[PBEsol] MnFeNi₂ (#119), under biaxial strain of +3.6% in the (001) plane (remark: not the ground state): lattice strain Δd/d_0 of the (001) planes = -4.803 %
[r²SCAN] Al₂ZrO₅ (#63): orientationally averaged effective hole mass (harmonic average) = 1.183 m₀
[PBE] SrCaCu₂Se₄ (#123), under biaxial strain of -0.75% in the (100) plane: c-axis lattice parameter = 8.100 Å, crystal density = 4.895 g/cm³, mean NN distance = 2.634 Å, minimum first-shell distance around Ca = 3.104 Å, longest center-to-vertex distance in the Ca coordination polyhedron = 3.133 Å, lattice strain Δd/d_0 of the (100) planes = 0.410 %
[PBE] GeSe, 2D form, in-plane ε_xx = ε_yy = +1.5%: ionization potential (IP) = 5.08 eV